Within PBE0-D3(BJ), gaseous WF4(OH)2 is found to have a closest W-F separation between the central atom and its ligands of 1.843 angstrom, a maximum W-F distance between the central atom and its ligands of 1.865 angstrom, a closest W-O separation between the central atom and its ligands of 1.844 angstrom, a maximum W-O distance between the central atom and its ligands of 1.860 angstrom, an IAO atomic charge at the W centre of 2.35 e and a net Bader charge on the W center of 3.47 e.
gaseous WF5(NCO)⁻ (doublet, anion of: pentafluoro(isocyanato)tungsten) was studied in ωB97X-D3(BJ), where its shortest central atom–ligand distance d(W–F) equals 1.864 angstrom, its longest W(center)–F(ligand) distance equals 1.919 angstrom, its W–N distance equals 2.031 angstrom, its smallest F–W–F bond angle equals 89 degrees, its θ_max(F–W–F) equals 180 degrees and its smallest angle subtended at tungsten by its fluorine and nitrogen neighbours equals 90 degrees.
Within ωB97X-D3(BJ), gaseous WF4Cl2⁺ (doublet, cation of: dichlorotetrafluorotungsten) is found to have a shortest central atom–ligand distance d(W–F) of 1.796 angstrom, a longest W(center)–F(ligand) distance of 1.810 angstrom, a r(W-Cl) (center to ligand) of 2.358 angstrom, an angle subtended at W by two Cl atoms of 66 degrees, a smallest angle subtended at tungsten by its chlorine and fluorine neighbours of 91 degrees and a maximum Cl–W–F valence angle of 157 degrees.
gaseous WF6(SMe2)⁻ (doublet, in loosely held pieces, anion of: (dimethyl sulfide)hexafluorotungsten) was studied in ωB97X-D3(BJ), where its shortest W–F distance equals 1.870 angstrom and its W–S distance equals 5.188 angstrom.
Within ωB97X-D3(BJ), gaseous WF4Cl⁻ (triplet, anion of: chlorotetrafluorotungsten) is found to have a shortest central atom–ligand distance d(W–F) of 1.890 angstrom, a longest W(center)–F(ligand) distance of 1.984 angstrom, a W–Cl distance of 2.415 angstrom, a smallest angle subtended at tungsten by its chlorine and fluorine neighbours of 91 degrees, a maximum Cl–W–F valence angle of 180 degrees and a smallest F–W–F bond angle of 89 degrees.
Within ωB97X-D3(BJ), gaseous WF4(OH) (name: tetrafluoro(hydroxo)tungsten) is found to have a shortest central atom–ligand distance d(W–F) of 1.832 angstrom, a longest W(center)–F(ligand) distance of 1.906 angstrom, a W–O distance of 1.857 angstrom, a smallest F–W–F bond angle of 90 degrees, a θ_max(F–W–F) of 180 degrees and a smallest angle subtended at tungsten by its fluorine and oxygen neighbours of 86 degrees.
Within PBE0-D3(BJ), gaseous WF5(NEtMe) is found to have a closest W-F separation between the central atom and its ligands of 1.854 angstrom, a maximum W-F distance between the central atom and its ligands of 1.874 angstrom, a W-L bond length (L bound through N) of 1.917 angstrom, an IAO atomic charge at the W centre of 2.31 e and a net Bader charge on the W center of 3.38 e.
Within ωB97X-D3(BJ), gaseous WF6⁺ (doublet, cation of: tungsten hexafluoride) is found to have a shortest central atom–ligand distance d(W–F) of 1.767 angstrom, a longest W(center)–F(ligand) distance of 2.469 angstrom, a smallest F–W–F bond angle of 73 degrees and a θ_max(F–W–F) of 180 degrees.
gaseous WF6(NH3) was studied in PBE0-D3(BJ), where its closest W-F separation between the central atom and its ligands equals 1.849 angstrom, its maximum W-F distance between the central atom and its ligands equals 1.868 angstrom, its W-L bond length (L bound through N) equals 2.268 angstrom, its IAO atomic charge at the W centre equals 2.44 e and its net Bader charge on the W center equals 3.49 e.